Simulation summary

Compound & Space group & System & Method & Static k value \\
\hline
Sc$_{2}$S$_{3}$ & R$\bar{3}$, rhombohedral & under 0.5 GPa pressure & r²SCAN & 19 \\